C14H18Br4GeN2 in C2/m, #12 by r2SCAN+rVV10 => bandgap pressure coefficient αP -40.3 meV/GPa, calculated derivative of the band gap with respect to ln V 0.53 eV, calculated dE_g^dir/d ln V 0.53 eV, bulk modulus (K) 13.2 GPa
KCaLaH6 in P-6 by r2SCAN => in-plane (ab) electron effective mass 1.9 m_0, conduction-band effective mass along c 0.94 m_0
LaMg2Ge2 in P4/mmm, #123 by r2SCAN => interband imaginary permittivity ε″ at 3 eV 13, interband imaginary permittivity ε″ at 5 eV 8.0
RbMnSbSe3 in Cmc21, #36 by r2SCAN+rVV10 => Rb-site Vzz 1.84 ×10²¹ V/m², EFG asymmetry parameter η at the Rb site 0.38, size of the Rb NMR quadrupolar coupling CQ 5.94 MHz, max. NQR freq. (Rb) 3.04 MHz, Mn-site Vzz -2.84 ×10²¹ V/m², EFG asymmetry parameter η at the Mn site 0.21
Cs4USe5 in I4, #79 by r2SCAN+rVV10 => splitting of the top two valence bands 0.52 eV
Rb3KBe2F8 in P-3m1, #164 by r2SCAN => formation energy -3.28 eV per atom
Sr8Bi5Sb in I-4, #82 by r2SCAN+rVV10 => Sb-site Vzz 5.17 ×10²¹ V/m², EFG asymmetry parameter η at the Sb site 0.00, size of the Sb NMR quadrupolar coupling CQ 67.9 MHz, max. NQR freq. (Sb) 20.4 MHz
CaAl2Si2-type BaMg2As2 by HSE06 => calculated smallest direct gap 2.21 eV, calculated Eg^SOC 1.58 eV
ScHf2Fe4Ge4 in Immm by r2SCAN => density of states at the Fermi energy 0.44 per eV per atom
PuTeCl in P21/m, #11 by HSE06 => calculated smallest direct gap 1.87 eV
C15H15Hf in P63/m, #176 by HSE06 => calculated smallest direct gap 3.15 eV, calculated Eg^SOC 2.00 eV
CeRhSi2 in Cmcm, #63 by r2SCAN => ρλ along the worst axis 42.3 ×10⁻¹⁶ Ω m²
Y3IrGe3 in C2/m by r2SCAN => yttrium 4d occupation number per atom 2.1, centre of gravity of the occupied Y 4d states with respect to the Fermi energy -2.32 eV, iridium 5d occupation number per atom 8.1, centre of gravity of the occupied Ir 5d states with respect to the Fermi energy -2.86 eV, germanium 4s occupation number per atom 1.3, centre of gravity of the occupied Ge 4s states with respect to the Fermi energy -8.98 eV
Ta6Mo5Ir in Immm by r2SCAN => ρλ along the worst axis 11.7 ×10⁻¹⁶ Ω m²
KCuScSe3 in P21/m, #11 by r2SCAN+rVV10 => 450 nm reflectance 23 %, 550 nm reflectance 17 %, 633 nm reflectance 16 %, 650 nm reflectance 15 %
Hf(Se2O5)(SeO4) in Cc, #9 by r2SCAN => hafnium 5d occupation number per atom 1.7, centroid of the occupied Hf 5d PDOS (E_VBM = 0) -3.80 eV, selenium 4p occupation number per atom 1.8, centroid of the occupied Se 4p PDOS (E_VBM = 0) -5.10 eV, oxygen 2p occupation number per atom 4.8, centroid of the occupied O 2p PDOS (E_VBM = 0) -2.51 eV
spinel CuAl5S8 by HSE06 => calculated VBM–CBM gap 2.49 eV
CoAgZn2 in P4/mmm, #123 by r2SCAN => Zn-site Vzz 0.80 ×10²¹ V/m², EFG asymmetry parameter η at the Zn site 0.00, size of the Zn NMR quadrupolar coupling CQ 2.36 MHz, max. NQR freq. (Zn) 0.709 MHz
EuPt4Ag in F-43m, #216 by r2SCAN => calculated Eg^SOC 0.00 eV
PuS2I2 in C2/m, #12 by r2SCAN+rVV10 => out-of-plane hole effective mass (⊥ ab) 3.8 m_0, hole effective mass along the a axis 9.7 m_0, hole effective mass along b 12 m_0
C3H6N8O3 in P21/c, #14 by r2SCAN+rVV10 => E_hull 489 meV per atom, cohesive energy (E_coh) 4.24 eV per atom, ρ_calc 1.90 g cm⁻³
Y3Pd2Zn in P4/mmm by r2SCAN => unscreened free-carrier plasma energy ħω_p 4.54 eV, minimum unscreened ħω_p over polarizations 3.23 eV, position of the lowest plasmon resonance 11.51 eV, −ε′/ε″ (633 nm) 0.55, solar absorptance of an opaque sample 40 %, visible light transmittance of a 10 nm film 47 %
Hf3Fe8Ge in R3m by r2SCAN => bulk modulus K 158 GPa
Cs2K2IrO6 in C2/m, #12 by r2SCAN => electron mass 15° off the [10−1] direction 3.3 m_0, electron mass 16° off the [101] direction 5.7 m_0, electron effective mass along [010] 21 m_0
Ca4H5Si3B5O20 in P1, #1 by r2SCAN => electron effective mass 0.55 m_0
Ag3Zn7Ga in P3m1, #156 by r2SCAN => average Bader charge of Ag -0.19 e, average Bader charge of Zn 0.09 e, average Bader charge of Ga -0.05 e
La2Zn in I4/mmm, #139 by r2SCAN => reflection dip wavelength λ_dip 670 nm, reflectivity at the dip 60 %
GdNHBr in P63mc, #186 by r2SCAN+rVV10 => hydrogen 1s occupation number per atom 0.3, centroid of the occupied H 1s PDOS (E_VBM = 0) -3.98 eV, bromine 4p occupation number per atom 5.4, centroid of the occupied Br 4p PDOS (E_VBM = 0) -2.47 eV
Pd2CuIn3 in P4/mmm by r2SCAN => 4d-projected local density of states at the Fermi level per eV per palladium atom 0.18, 3d-projected local density of states at the Fermi level per eV per copper atom 0.10, 5s-projected local density of states at the Fermi level per eV per indium atom 0.10, 5p-projected local density of states at the Fermi level per eV per indium atom 0.28
Ba2SrB2S6 in C2/m, #12 by r2SCAN+rVV10 => elastic constant C46 5.5 GPa
AgGe2SbTe4 in Fmm2 by r2SCAN+rVV10 => centre of gravity of the occupied Sb 5s states with respect to the Fermi energy -9.48 eV, antimony 5p occupation number per atom 2.8, tellurium 5s occupation number per atom 1.8, centre of gravity of the occupied Te 5s states with respect to the Fermi energy -11.62 eV, tellurium 5p occupation number per atom 4.3, centre of gravity of the occupied Te 5p states with respect to the Fermi energy -3.21 eV
CaAsP in Cc by r2SCAN => electron effective mass 0.49 m_0